HSE06 gives Na2GeSi3P6 (C2, #5) a net spin moment of 0.00 μB per atom.

linear response in PBEsol gives Ti2Nb2C3Cl2 (P-3m1) an EPC constant λ of 0.49.

r²SCAN+rVV10 gives the (0001) surface of Ti2SiTe2 (R-3m) a work function φ of 5.12 eV.

r²SCAN predicts that LiNiSi (Pnma, #62) has a density ρ of 3.99 g cm⁻³, a ΔE vs. competing phases of 8 meV/atom, a cohesive energy per atom of 4.07 eV/atom and a DOS at the Fermi level of 0.31 per eV per atom.

r²SCAN gives TiV2Mo6(3-1-21) (P-31m, #162) a surface energy γ of 3.05 J m-2.

r²SCAN gives the (111) surface of Ta6WMnFe8Sb8 (F-43m) a surface energy γ of 1.88 J m-2.

r²SCAN's bands fitted to HSE06's (with spin-orbit coupling) predicts that Cd2NiO4 (P4122, #91) (temperature: 600, bands: hse06, carriers: holes, doping: 19) has an input bandgap (HSE06+SOC) of 2.08 eV.

HSEsol gives Mg2WO5 (Cmcm, #63) a calculated bandgap energy of 3.99 eV.